DFT results

When N_Ga in gallium nitride (GaN) (charge +3, spin 1/2, about Cs symmetry, nucleus: Ga with 4 N at 1.92 to 1.95 Å, 1.92 Å from the atom with the most spin, mean of 2 alike) is calculated with PBEsol on HSE06 geometries, the nuclear quadrupole coupling constant (NQCC) of gallium-69 is -9.67 MHz and the Voronoi spin population of the atom is -0.001 electrons.
We ran hybrid DFT (HSE06) on Mn on Ga's site in InGaZnO4 in P2/m (Ga and Zn ordered in rows, charge +2, spin 1, about Cs symmetry, nucleus: Ga with 5 O at 1.85 to 2.09 Å, 3.35 Å from the atom with the most spin, mean of 2 alike) and found that its nuclear quadrupole coupling constant (NQCC) of gallium-69 is 31.0 MHz, its η is 0.33, its Voronoi spin population of the atom is 0.001 electrons, its local s-channel spin population (PAW-sphere projection) is 0.001 electrons and its d-projected spin magnetization within the atom's PAW sphere is -0.001 electrons.
We ran r²SCAN on HSE06 geometries on a vacancy of Ga in β-Ga2O3 in C2/m (charge +1, spin 1, on the Ga site with 4 O at a mean 1.84 Å, about C1 symmetry, nucleus: Ga with 6 O at 1.91 to 2.08 Å, 1.99 Å from the atom with the most spin) (remark: a lower, rearranged state exists; the state is in doubt) and found that its nuclear quadrupole coupling constant (NQCC) of gallium-69 is 11.0 MHz and its Voronoi spin population of the atom is -0.007 electrons.